DFT results

[DFT (r2SCAN)] Fe5Rh3 [Im-3m]: logarithmic derivative of the magnetic moment with respect to volume = 0.31, hydrostatic bulk modulus = 206 GPa
[DFT (r2SCAN)] Ag3MnSc3Se8 [R-3m]: logarithmic derivative of the magnetic moment with respect to volume = 0.20, hydrostatic bulk modulus = 58.3 GPa
[DFT (r2SCAN)] Ca3NbO6 [P21/c]: logarithmic derivative of the magnetic moment with respect to volume = 0.24, hydrostatic bulk modulus = 117 GPa
[DFT (r2SCAN)] HfV4Mo [F-43m]: logarithmic derivative of the magnetic moment with respect to volume = 14.8, hydrostatic bulk modulus = 188 GPa
[DFT (r2SCAN)] Hf4Fe2In5 [P2/m]: logarithmic derivative of the magnetic moment with respect to volume = 1.84, hydrostatic bulk modulus = 98.4 GPa
[DFT (r2SCAN)] Ti2Cr4Al3C3 [C2/c]: logarithmic derivative of the magnetic moment with respect to volume = 2.48, hydrostatic bulk modulus = 156 GPa
[DFT (r2SCAN)] Ti3Mn3SiAs2 [P-62m]: logarithmic derivative of the magnetic moment with respect to volume = 1.40, hydrostatic bulk modulus = 124 GPa
[DFT (r2SCAN)] CoRhGa2 [P4/mmm]: logarithmic derivative of the magnetic moment with respect to volume = 2.46, hydrostatic bulk modulus = 191 GPa
[DFT (r2SCAN)] Fe7Co [R-3m]: logarithmic derivative of the magnetic moment with respect to volume = 0.52, hydrostatic bulk modulus = 186 GPa
[DFT (r2SCAN)] Ta3Fe [P4/mmm]: logarithmic derivative of the magnetic moment with respect to volume = 2.56, hydrostatic bulk modulus = 200 GPa
[DFT (r2SCAN)] BaMgIrAl2 [P4/mmm]: logarithmic derivative of the magnetic moment with respect to volume = 3.47, hydrostatic bulk modulus = 70.9 GPa
[DFT (r2SCAN)] ScCoGa3 [Pm-3m]: logarithmic derivative of the magnetic moment with respect to volume = 5.94, hydrostatic bulk modulus = 109 GPa
[DFT (r2SCAN)] Sr2LaPtO6 [P21/c]: logarithmic derivative of the magnetic moment with respect to volume = 0.11, hydrostatic bulk modulus = 133 GPa
[r²SCAN+U] Rb3Mo10O30 [C2/m]: logarithmic derivative of the magnetic moment with respect to volume = 0.08, hydrostatic bulk modulus = 31.9 GPa
[DFT (r2SCAN)] Sc5As2Se2 [Cmce]: logarithmic derivative of the magnetic moment with respect to volume = 5.44, hydrostatic bulk modulus = 79.9 GPa
[DFT (r2SCAN)] MnFe3B4 [Pm]: logarithmic derivative of the magnetic moment with respect to volume = 1.61, hydrostatic bulk modulus = 212 GPa